With optB88-vdW on rev-vdW-DF2 geometries, we obtain for an ordered monolayer of the amine C10H6F17N (R-NH2 → RNH2*, R = 1H,1H,2H,2H-perfluorodecyl) on bare GaN(10-10) (remark: this kind of calculation missed its lab check; at one density or more, protons moved, so the layer isn't quite the equation's product) a most favourable monolayer density in terms of energy per molecule (of 2.03, 2.43 and 3.04) of 2.03 molecules/nm².

Calculations on an ordered monolayer of the thiol C11H24S (R-SH → RS* + ½ H2, R = undecyl) on clean Al(111) with optB88-vdW on rev-vdW-DF2 geometries (remark: this kind of calculation missed its lab check) yield a most favourable monolayer density in terms of energy per molecule (of 3.63, 4.15 and 4.84) of 3.63 molecules/nm².